DFT results

Q: What does hybrid DFT (HSE06) give for rock-salt GaN (space group Fm-3m) (+1.5% biaxial strain in the (110) plane, other dimensions held)?
A: The calculated band gap is 1.62 eV.
In experiments on unstrained GaN (P63mc), the band gap is 3.4 eV (bulk).

Task: estimate the HSEsol+SOC result for Ru2IrO6 (space group P-3m1) (+1.6% (0001) biaxial strain).
Answer: calculated band gap 0.00 eV

Q: What does r²SCAN+rVV10 give for Zr5Ge (space group P-62m)?
A: The energy of formation is -0.20 eV/atom.

Q: What does EV93 give for Pb4SnSTe4 (space group I4/mmm)?
A: The hole mass (harmonic mean over directions) is 0.121 m_e.

Task: estimate the HSE06+D3 result for SiBr4 (space group I-43m) (pressure: 2 GPa) (remark: doubtful: two programs disagree under rev-vdW-DF2).
Answer: mean electron mass 0.99 m_e

Q: What does DFT (r2SCAN) give for Ca3HfMn2O9 (space group P-3m1)?
A: The volume is 11.3 Å³/atom.

Task: estimate the DFT (r2SCAN) result for Au2AgIn2Sn (space group R3m) (-2.4% biaxial strain in the (0001) plane).
Answer: density of states within about 0.2 eV of the Fermi level 0.318 states/eV per atom and mean in-plane stress, positive in tension -1.977 GPa

Task: estimate the DFT (LDA) result for PbMgSe2 (space group Pmmn).
Answer: calculated band gap 0.80 eV